First-principles data

Mg4La4CdAg3In4 (P-43m) by GGA-PBEsol => bulk modulus B_0 58 GPa
Ni₂AuAl₄ (R-3m, No. 166) by MACE-MPA-0 (machine-learned potential) (remark: without LO-TO splitting) => highest Γ-point phonon frequency 316 cm-1
NaHgF₃ (R3c, No. 161) by HSE => effective mass of electrons 0.49 m0
NbW₃S₅Te₃ (P3m1, No. 156), ε_biax = +1.5% in the (0001) plane by r²SCAN+D3(BJ) => density of electronic states g(E) within roughly 0.4 eV on either side of the Fermi level 0.247 states/eV per atom, ΔE vs. the undeformed cell 5.968 meV atom⁻¹, ⟨σ_∥⟩ (tension positive) 3.207 GPa